DFT results

tetragonal ordered LaIn₀.₂Al₀.₈ in P4/mmm, Zn-on-Al substitution (Zn_Al) (site 2 of 2), 1 out of 16 by PBEsol -> average DOS within approximately ±0.4 eV of the Fermi level 0.633 states/eV per atom
hexagonal MnCoGe, Zn-on-Mn substitution (Zn_Mn), 1 out of 12 by BLYP -> average DOS within approximately ±0.4 eV of the Fermi level 0.823 states/eV per atom, near-EF spin polarization -19.07 %, net spin magnetic moment per cell 34.97 μ_B, maximum local spin moment 2.925 μ_B
cubic WCr₄Ga in F4̄3m, Cd-on-Ga substitution (Cd_Ga), 1 out of 4 by r2SCAN -> average DOS within approximately ±0.4 eV of the Fermi level 0.582 states/eV per atom
tetragonal RhPt₂ in I4/mmm by optB88-vdW -> average DOS within approximately ±0.4 eV of the Fermi level 1.602 states/eV per atom
Zr2Br5Cl in Amm2, neutral Cl vacancy, 32-atom cell by rVV10 -> average DOS within approximately ±0.4 eV of the Fermi level 0.720 states/eV per atom
Zr5TaAsN5 in P1, middle pair by r2SCAN -> average DOS within approximately ±0.4 eV of the Fermi level 0.321 states/eV per atom
VFeCoGa in F-43m by LDA -> average DOS within approximately ±0.4 eV of the Fermi level 1.009 states/eV per atom, near-EF spin polarization 30.48 %, maximum local spin moment 0.523 μ_B
body-centered cubic sodium, substitutional Zr impurity (Zr_Na), 1 out of 32 by r2SCAN (remark: doubtful: the k-mesh, or the interpolation on it, may be too coarse) -> average DOS within approximately ±0.4 eV of the Fermi level 0.643 states/eV per atom
trigonal Zr₅Te₆ in P3̄m1 by SOGGA11 -> average DOS within approximately ±0.4 eV of the Fermi level 0.616 states/eV per atom
orthorhombic TaNiGe in Pnma by HSEsol -> average DOS within approximately ±0.4 eV of the Fermi level 0.369 states/eV per atom
triclinic Ge₂SbS₃ in P1̄, neutral Sb vacancy (V_Sb), 36 atoms per supercell by rVV10 -> average DOS within approximately ±0.4 eV of the Fermi level 0.223 states/eV per atom
hexagonal Mg₁₄SiSb in P6̄m2 by optB88-vdW -> average DOS within approximately ±0.4 eV of the Fermi level 0.331 states/eV per atom
Ta5WAl2C4 in P-3m1, neutral C-on-Al antisite, 48-atom cell by r2SCAN+SOC -> average DOS within approximately ±0.4 eV of the Fermi level 0.290 states/eV per atom
monoclinic In₇N₃P₃As in Cm, Zn-on-In substitution (Zn_In) (site 3 of 7), 1 out of 14 by HSE03 -> average DOS within approximately ±0.4 eV of the Fermi level 0.096 states/eV per atom
Nb2Pt3S6Se4 in P3m1 by LDA -> average DOS within approximately ±0.4 eV of the Fermi level 0.328 states/eV per atom
LaNiBi in P63/mmc, Sb substituting for Bi, 1 in 12 by r2SCAN+rVV10 -> average DOS within approximately ±0.4 eV of the Fermi level 0.475 states/eV per atom